First-principles data

## H_i near the o-Hf₀.₅Zr₀.₅O₂(100)/a-SiO₂ interface, interface 1, 2.3 Å deep in orthorhombic Hf₀.₅Zr₀.₅O₂, binds 1 O when in charge state +1 and 1 Si when in charge state -1
DFT-r2SCAN results
remark: one site in one model; its depth differs with its charge; the same calculation in HSE06 missed its lab check
ε(+1/-1) − E_VBM (orthorhombic Hf₀.₅Zr₀.₅O₂): 2.65 eV